First-principles data

(101) surface of α-cristobalite SiO2 with a single-silanol density of 4.9 nm⁻², etch step (*NH)SiF2(CH3) + HF(g) + NH3(g) → *NH2 + NH3(g) + SiF3(CH3)(g) (HF breaking the last Si-N back bond, with NH3 as the proton's relay), periodic slab with a lateral area of 1.63 nm²
functional: transition-state theory on HSE06-D3(BJ)//r2SCAN+rVV10 with a CCSD(T) cluster correction
remark: r2SCAN+rVV10 missed its lab check on barriers; a lower path may exist; a proton is already shared or passed in the adsorbed state; the products lie above the transition state
log₁₀ of the surface reaction rate constant k (s⁻¹) from the adsorbed state at 25 °C: 4.8
log₁₀ of the surface reaction rate constant k (s⁻¹) from the adsorbed state at 250 °C: 8.5
log₁₀ of the surface reaction rate constant k (s⁻¹) from the adsorbed state at 600 °C: 10.6